CrGa4 (Im-3m): calculated and measured properties

Lattice constant a
- calculated, r2SCAN: 5.6 Å
- calculated, PBE: 5.668 Å
- calculated, PBEsol: 5.581 Å
- measured: 5.64 Å (PtHg4 type)